We ran Boltzmann equation in r2SCAN, with W's mass set to 14 on WBe3N4 (Pmn2_1, No. 31) (temperature: 300, mass of: W, mass: 14.0) and found that its relative coherence contribution to the lattice thermal conductivity at 300 K (BTE, r2SCAN, one element's mass changed) is 1.00 %, its r2SCAN BTE 4ph share of heat-carrying phonon scattering at T = 300 K with mass substitution on one element is 9.0 %, its phonon MFP at 50% κ_L accumulation at 300 K from the r2SCAN BTE with the atomic mass of one element modified is 55.4 nm, its κ_ph,a (300 K, r2SCAN BTE, modified mass for one atomic species) is 66.71 W m-1 K-1, its b-axis lattice thermal conductivity at 300 K (BTE, r2SCAN) with the atomic mass of one element changed is 61.86 W m-1 K-1 and its κ_ph ∥ c (300 K, phonon BTE, DFT-r2SCAN, modified mass for one element) is 73.42 W m-1 K-1.